When the reaction Ru(C2H5)Cp(CO)2* + O* → Ru(C2H5)Cp(CO)* + CO2* on Ru(0001) precovered with 7.5 O per nm² (lateral cell area: 1.59 nm²) is calculated with RPBE//rev-vdW-DF2 (remark: an adsorbed state may be short-lived; the barrier may be far too high, as the path may not begin at the reactant's lowest pose; the barrier may be too low, as DFT didn't follow the whole path), the activation barrier from the separately adsorbed reactants is 2.28 eV. We ran DD-r2SCAN on a N–vacancy defect pair (NO–VO) in baddeleyite-type hafnium oxide (at O sites with 3 Hf neighbors (average 2.08 Å) and 3 Hf neighbors (average 2.08 Å), spin moment 0 μB in the +3 charge state and 1 μB in the +2 charge state, with the +3 charge state in a metastable structure) (remark: a lower electronic state was found; one charge is never the lowest (negative U); such values missed their lab check) and found that its relaxation energy (charge +3, from the geometry of charge +2) is 2.15 eV and its relaxation energy (charge +2, from the geometry of charge +3) is 3.96 eV. When gaseous Ru(EtCp)(CO) (name: carbonyl(ethylcyclopentadienyl)ruthenium) is calculated with G0W0@ωB97X-D3(BJ)//ωB97X-D3(BJ) (remark: not checked against measurements), the binding energy of occupied level 25 (counted from the highest, with levels of like energy grouped) is 27.0 eV and the binding energy of occupied level 26 (counted from the highest, with levels of like energy grouped) is 33.3 eV. We ran r2SCAN on r2SCAN+rVV10 geometries on an Al atom (bonded to C and 2 Cl, and to Co of the surface) of intact adsorbed AlMeCl2 on CoSi2(111) (bare, Si-Co-Si termination) (0.91 nm⁻² coverage) (remark: at best metastable, as a reacted form is lower) and found that its Bader charge of Al (ground state) is 2.17 e, its Bader charge of Al (with the core hole, counting its charge) is 1.56 e and its adsorbate's gain of Bader electrons with the core hole (which overstates the charge transfer) is 1.26. When the transfer of CH3CH(CH2)CH3 from adsorbed Al(CH3CH(CH2)CH3)Cl to the Al-terminated Ni2Al3(10-11) surface leaving adsorbed AlCl is calculated with optB88-vdW//rev-vdW-DF2 (remark: the same calculation in rev-vdW-DF2 missed its lab check; the barrier may be too low, as DFT didn't follow the whole path), the activation barrier from the adsorbed reactant is 0.45 eV. When the reaction 1/2 H2(g) → H(surface) on rutile SnO2(110), initially bare, after 14.0 H per nm² were adsorbed (A = 1.29 nm² per surface cell) is calculated with rev-vdW-DF2//r2SCAN+rVV10 (remark: not checked against measurements; a rebuilt layer, which a real surface needn't reach; electrons probably enter the slab's conduction band, so it's sensitive to the cell and method; sensitive to the slab's thickness), the mean reaction energy (from zero up to this coverage) is -0.51 eV and the mean reaction energy (from 9.3 per nm² up to this coverage) is -0.22 eV. When the dissociation of adsorbed Si3H8 into adsorbed SiH3SiH2SiH2 and H on the Si-terminated C54-TiSi2(111) surface precovered with 10.3 CH3/nm² (lateral cell area: 1.36 nm²) is calculated with rev-vdW-DF2 (remark: this method missed its lab check on clean surfaces' barriers; the layer has a lower arrangement that the search missed; the surface itself rearranges; the layer rearranges into a lower form than its reference; may include a further rebuilding of the surface; the barrier may be too low, as DFT didn't follow the whole path), the energy of the transition state relative to the gas-phase reactant is 1.27 eV. When an O atom (bonded to 1 In, 1 Ga and 1 Zn; to 1 In, 1 Ga and 2 Zn without the defect; 2.85 Å from the defect) at an O vacancy with one H 3.7 Å away (charge -1; as H on metal; the missing O was bonded to 1 In, 1 Ga and 2 Zn; the metals nearest to the vacant site are Ga at 1.2 Å, Ga at 1.7 Å, Ga at 2.8 Å, Zn at 3.0 Å and In at 3.3 Å) in amorphous InGaZnO4 generated with a cooling rate of 3 K/ps is calculated with r2SCAN (remark: such values missed their lab check; a learned potential made the glass; it may ionize in a larger cell; metals trap two of the electrons, and in HSE06 such forms are almost never as stable as charge +1), the quadrupole coupling C_Q of ¹⁷O is 3.88 MHz and the field-gradient asymmetry η is 0.66. We ran PBE0-D3(BJ)//ωB97X-D3(BJ) on the insertion reaction Ti(CH3)Cl3 + SiF2 → Ti(SiF2CH3)Cl3 in the gas phase (remark: the same calculation in ωB97M-V missed its lab check on activation energies) and found that its activation enthalpy at 298 K (from separated reactants, singlet path) is 3.9 kJ/mol. We ran binary-encounter-Bethe (BEB) theory on G0W0 levels//ωB97X-D3(BJ) on gaseous InH2(NEt2) (name: (diethylamido)dihydridoindium) (remark: not checked against measurements) and found that its total electron-impact ionization cross section at 70 eV is 19.8 Å², its total electron-impact ionization cross section at 100 eV is 19.3 Å², its total electron-impact ionization cross section at 200 eV is 15.4 Å², its total electron-impact ionization cross section at 500 eV is 9.14 Å² and its total electron-impact ionization cross section at 1000 eV is 5.58 Å². We ran r2SCAN on rescaled PBEsol geometries on a suspended 0.47 nm diameter [111]-oriented nanowire of cubic Ni (nickel) (#225) (periodic cell containing 10 atoms) (remark: not checked against measurements) and found that its excess energy over the bulk crystal (0 K) is 1.472 eV/atom and its excess energy per nominal surface area (0 K) is 2.64 J/m². We ran binary-encounter-Bethe (BEB) theory on Hartree-Fock orbitals with an ωB97M-V threshold on gaseous Fe(cod) (name: (1,5-cyclooctadiene)iron) (remark: not checked against measurements; spin-contaminated) and found that its total electron-impact ionization cross section at 50 eV is 22.3 Å², its total electron-impact ionization cross section at 70 eV is 23.6 Å², its total electron-impact ionization cross section at 100 eV is 23.1 Å², its total electron-impact ionization cross section at 200 eV is 18.7 Å², its total electron-impact ionization cross section at 500 eV is 11.2 Å² and its total electron-impact ionization cross section at 1000 eV is 6.86 Å².